- tetragonal Pd3FePt4 (P4/mmm, tetragonal): optB88-vdW electronic density of states near the Fermi level (within about 0.2 eV) 1.389 states/eV per atom, DOS spin polarization near EF -1.55 %, maximum site-projected spin moment 3.009 μB
- GeSi6C (Amm2), +1.5% uniaxial strain along [001]: rSCAN electronic density of states near the Fermi level (within about 0.2 eV) 0.058 states/eV per atom
- monoclinic Co5NiGe4 (Pm, monoclinic): PBEsol electronic density of states near the Fermi level (within about 0.2 eV) 0.906 states/eV per atom, DOS spin polarization near EF -18.86 %, maximum site-projected spin moment 0.882 μB
- orthorhombic ScHfAu4Si2 (Amm2, orthorhombic), (001)-plane biaxial strain: -2.4%, cell clamped out of plane: PBEsol electronic density of states near the Fermi level (within about 0.2 eV) 0.283 states/eV per atom, elastic strain energy 24.09 meV per atom, mean in-plane stress σ∥ (positive = tensile) -10.05 GPa
- hexagonal Mg2Cu2PAs (P-6m2, hexagonal): PBEsol electronic density of states near the Fermi level (within about 0.2 eV) 0.112 states/eV per atom
- YPt2Ge2 (P4/nmm): r2SCAN electronic density of states near the Fermi level (within about 0.2 eV) 0.480 states/eV per atom
- Au4Sn3Sb (I4/mmm): r2SCAN electronic density of states near the Fermi level (within about 0.2 eV) 0.426 states/eV per atom
- trigonal Mg2CdS2Te (P3m1, trigonal): PBEsol electronic density of states near the Fermi level (within about 0.2 eV) 0.114 states/eV per atom